crystal & system & functional & remark & quadrupole coupling C_Q of ¹⁷O [MHz] \\
\hline
low-density a-InGaZnO$_{4}$ model with ρ = 5.24 g·cm⁻³ & O atom (bonded to 1 In and 2 Ga; 3.05 Å from the defect) at an O vacancy holding one H (charge +1; as H on metal; the missing O was bonded to 2 Ga and 1 Zn; nearest metals Ga at 1.7 Å, Zn at 1.8 Å, Ga at 2.8 Å, Zn at 3.4 Å and Ga at 3.7 Å) & HSE06 on r2SCAN geometries & such values missed their lab check; a learned potential made the glass; the structure isn't a minimum in HSE06; includes a lasting rearrangement of the glass & 4.79 \\